Simulation summary

Formula & Space group & System & Functional & Remark & Result \\
\hline
hexagonal MnNi$_3$ & P6$_3$/mmc & $\mathrm{Cd_{Mn}}$ center, 1 of 6 replaced & hybrid DFT (HSE06) & doubtful: the cells may be in different spin or electronic states, so their differences needn't come from the stated change & substitution energy E$_{sub}$ 0.8 eV \\
monoclinic Fe$_4$Ir$_3$Ni & C2/m & $\mathrm{Ru_{Ir}}$ center (next to 8 Fe and 4 Ni), 1 of 12 replaced & HSE12s & not the ground state & DOS near E$_F$ (about ±0.4 eV) 0.394 states/eV per atom; spin polarisation of the electronic states near the Fermi level -31.06 %; total spin magnetic moment of the cell 67.18 μB; largest single-site spin moment (m$_{max}$) 3.588 μB \\
trigonal ordered Ga$_{0.125}$Al$_{0.875}$P & P3m1 & $\mathrm{Al_{P}}$[0] center (site 3 of 8), simulation box of 48 atoms & DFT (r2SCAN) & - & calculated widest band gap in the vicinity of the Fermi level 0.430 eV \\
monoclinic Ni$_3$Te$_2$Se$_4$(110) slab & C2/m & d$_{slab}$ = 14.4 Å & DFT-PBEsol & - & DOS near E$_F$ (about ±0.2 eV) 0.618 states/eV per atom \\
monoclinic ferrous fluoride (FeF$_2$) & C2/m & - & DFT-PBEsol & not the ground state & shortest interatomic distance d$_{min}$ 2.005 angstrom \\
trigonal potassium bismuth disulfide (KBiS$_2$) & P$\bar{3}$m1 & (10$\bar{1}$0) face, d$_{slab}$ = 3.5 Å & DFT (r2SCAN) & - & E$_{surf}$ 0.5 J/m² \\
tetragonal RbLiCdS$_2$ & I$\bar{4}$m2 & $\mathrm{Na_{Li}}$ center, 1 of 5 replaced & DFT (r2SCAN) & - & cell parameter a 4.231 angstrom; c lattice constant 13.87 angstrom; mean dopant-site bond length (CN = 4) 2.679 angstrom; relative variation of the volume per atom 1.808 % \\
monoclinic Hf$_2$NiP(010) slab & P2$_1$/m & d$_{slab}$ = 5.3 Å & MACE-MPA-0 (machine-learned potential) & - & E$_{surf}$ 2.0 J/m² \\
rhombohedral Ti$_2$Co$_3$Ir$_3$ & R$\bar{3}$m & - & hybrid DFT (HSE06) & - & formation energy -0.3 eV/atom \\
triclinic ordered Ba$_{0.5}$Ca$_{1.5}$WO$_3$F$_4$ & P1 & - & DFT-PBEsol & doubtful: the cell and its end members may not have kept one structure & E$_{mix}$ (ref. Ba$_2$WO$_3$F$_4$ and Ca$_2$WO$_3$F$_4$, both Cc) -11.54 meV atom⁻¹ \\
CoNi3Cu2 & P-3m1 & - & DFT-PBEsol & - & formation energy 0.0 eV/atom \\
AuAg4Sn & - & (010) film, about 9 Å thick (on the ordered crystal's own axes), with Sb for the outermost Sn & DFT (r2SCAN) & doubtful & DOS near E$_F$ (about ±0.2 eV) 0.374 states/eV per atom \\
trigonal Y$_2$Ge & P31m & $\mathrm{As_{Ge}}$ center (site 2 of 2), 1 of 9 replaced & DFT-PBEsol & - & DOS near E$_F$ (about ±0.4 eV) 1.238 states/eV per atom \\
Pt2CoNi4Al7 & Pm & - & BEEF-vdW & - & DOS near E$_F$ (about ±0.4 eV) 0.453 states/eV per atom; spin polarisation of the electronic states near the Fermi level -4.08 %; largest single-site spin moment (m$_{max}$) 0.580 μB; E$_{mix}$ (ref. Pt$_2$Ni$_5$Al$_7$ and Pt$_2$Co$_5$Al$_7$, both P2/m) 4.404 meV atom⁻¹ \\
rhombohedral AgCo$_4$MnTe$_7$Se & R3m & - & DFT (r2SCAN) & - & V/N 23 Å³ per atom \\
monoclinic PtNi$_2$Ag$_3$O$_6$ & C2/m & - & DFT (r2SCAN) & - & DOS near E$_F$ (about ±0.4 eV) 0.328 states/eV per atom; spin polarisation of the electronic states near the Fermi level 89.42 %; largest single-site spin moment (m$_{max}$) 1.374 μB \\
rhombohedral IrPdPtAgO$_6$ & R3 & - & SevenNet-0 (machine-learned potential) & - & V/N 12 Å³ per atom \\
monoclinic LaZnF$_5$ & C2/c & $\mathrm{V_{F}}$[0] center (site 1 of 3), simulation box of 28 atoms & DFT (r2SCAN) & - & total spin magnetic moment of the cell 1 μB; largest single-site spin moment (m$_{max}$) 0.052 μB \\
monoclinic Sc$_6$Zr$_3$S$_2$O & C2/m & - & DFT (r2SCAN) & - & V/N 20 Å³ per atom \\
hexagonal zinc metatitanate & - & $\mathrm{Ga_{Zn}}$ center, 1 of 8 replaced & DD-RSH-CAM & - & total spin magnetic moment of the cell 1 μB; largest single-site spin moment (m$_{max}$) 0.125 μB \\
monoclinic ordered In$_{0.5}$Ga$_{0.5}$Al$_2$NP$_2$ & Cm & - & PBEsol+D3(BJ) & - & V/N 17 Å³ per atom \\
La3GaO & P4/mmm & (110) surface, 8.0 Å film & rMS-RPBEl & - & WF 2.5 eV \\
SrRh6Ge3Si & P-6m2 & Sb substituting for Si, 1 in 6 & r2SCAN+D3(BJ)-ATM & - & DOS near E$_F$ (about ±0.4 eV) 0.381 states/eV per atom \\
tetragonal Ba$_5$Ag & P4/mmm & $\mathrm{Pt_{Ag}}$ center, 1 of 4 replaced & vdW-DF-C09 & - & DOS near E$_F$ (about ±0.4 eV) 1.126 states/eV per atom \\